Sc5Si3 contact to Si(001)
functional: r2SCAN with HSE06 band edges
remark: this method failed its lab check
n-type Schottky barrier: 0.17 eV
p-type Schottky barrier: 0.95 eV

fcc Cu(100) deposited on tetragonal AlGaAs2(001) [zincblende (100)]
functional: r2SCAN+rVV10 with HSE06 band edges
remark: this method failed a lab check: a barrier's change between two metals on one substrate
n-type Schottky barrier: 0.97 eV
p-type Schottky barrier: 0.78 eV

cubic Laves phase HfMo2(111) deposited on tetragonal GeO2(101)
functional: r2SCAN+rVV10 with HSE06 band edges
remark: this method failed a lab check: a barrier's change between two metals on one substrate
n-type Schottky barrier: 0.23 eV
p-type Schottky barrier: 3.52 eV

Rh(111) coating on CaWO4(001) (scheelite type)
functional: r2SCAN+rVV10 with HSE06 band edges
n-type Schottky barrier: 1.66 eV

P63/m Nb3Te4(10-10) on I-42d AgInS2(101)
functional: r2SCAN+rVV10 with HSE06 band edges
remark: this method failed a lab check: a barrier's change between two metals on one substrate
n-type Schottky barrier: 0.57 eV
p-type Schottky barrier: 0.88 eV

Ni3Si contact to Si(110), with interfacial B
functional: r2SCAN with HSE06 band edges
remark: this method failed its lab check
n-type Schottky barrier: 0.65 eV
p-type Schottky barrier: 0.47 eV

MoB contact to BAs(001)
functional: r2SCAN with HSE06 band edges
remark: this method failed its lab check
n-type Schottky barrier: 1.42 eV
p-type Schottky barrier: 0.34 eV

Pt3Zn contact to 3C-SiC(001)
functional: r2SCAN with HSE06 band edges
remark: this method failed its lab check
n-type Schottky barrier: 0.72 eV
p-type Schottky barrier: 1.50 eV

Mo8P5 contact to AlN(10-10)
functional: r2SCAN with HSE06 band edges
remark: this method failed its lab check
n-type Schottky barrier: 2.38 eV
p-type Schottky barrier: 3.23 eV

Sc5Si3 contact to Si(111), with interfacial Mo
functional: r2SCAN with HSE06 band edges
remark: this method failed its lab check
n-type Schottky barrier: 0.31 eV
p-type Schottky barrier: 0.81 eV

VRh contact to Si(001)
functional: r2SCAN with HSE06 band edges
remark: this method failed its lab check
n-type Schottky barrier: 0.52 eV
p-type Schottky barrier: 0.60 eV

Pm-3m YZn(110) on I41/amd SrCu2O2(100)
functional: r2SCAN+rVV10 with HSE06 band edges
remark: this method failed a lab check: a barrier's change between two metals on one substrate
n-type Schottky barrier: 0.94 eV
p-type Schottky barrier: 2.16 eV

YNi contact to c-BN(001)
functional: r2SCAN with HSE06 band edges
remark: this method failed its lab check
n-type Schottky barrier: 3.34 eV
p-type Schottky barrier: 2.44 eV

orthorhombic Cu3Sn(100) deposited on cubic Ba2MgWO6(111)
functional: r2SCAN+rVV10 with HSE06 band edges
remark: this method failed a lab check: a barrier's change between two metals on one substrate
n-type Schottky barrier: 1.16 eV
p-type Schottky barrier: 3.12 eV

single-layer GeSe in contact with Ta2Se
functional: r2SCAN+rVV10 with HSE06 band edges
remark: this method failed a lab check: a barrier's change between two contacts, against spectra
n-type Schottky barrier: 0.664 eV
p-type Schottky barrier: 1.206 eV

Bi contact to CdSe(000-1)
functional: r2SCAN with HSE06 band edges
remark: this method failed a lab check: a barrier's change between two contacts on one III–V crystal; this method failed a lab check: a barrier's change between two nitrides or other such compounds on Si or Ge
n-type Schottky barrier: 0.29 eV
p-type Schottky barrier: 1.13 eV